r2SCAN on r2SCAN+rVV10 geometries gives a surface O atom (bonded to 2 Hf; 0.7 Å below the adsorbate-free surface's top heavy atom) beside the adsorbed product of the step O-H* + (O)2Hf(NEtMe)2* → (O)3Hf(NEtMe)* + HNEtMe (earlier: Hf(NEtMe)4 binds at O-H and loses NEtMe as HNEtMe, then the grafted group loses NEtMe as HNEtMe to another O-H) on hydroxylated (001) surface of monoclinic HfO2 with 7.6 bridging OH groups per nm² (coverage 0.95 per nm²) (remark: the product may have lower forms) a Bader atomic charge q(O) in the electronic ground state of -1.25 e and a q_Bader(O) with the core hole (hole charge included) of -0.74 e.